Simulation summary

r²SCAN on HSE06 geometries predicts that a Co atom occupying a La lattice site (Co_La) in hexagonal La2O3 (charge +1, spin 5/2, about C3v symmetry, nucleus: La with 7 O at 2.34 to 2.82 Å, 5.34 Å from the atom with the most spin) (remark: hardly checked against measurements for such a metal; the isotropic part lacks core polarization) has an isotropic ¹³⁹La hyperfine coupling a of -0.44 MHz and an axial ¹³⁹La hyperfine coupling b (A∥ = a + 2b) of 0.14 MHz.